DFT results

When Bi1 S3 Sb1 Se2 Sn2 in Cm is calculated with PBE0 (remark: doubtful: it includes the strain energy of another functional's geometry), the excess enthalpy over a mechanical mixture of Cm Sn2BiSbSe5 and Cm Sn2BiSbS5 is -4.150 meV per atom.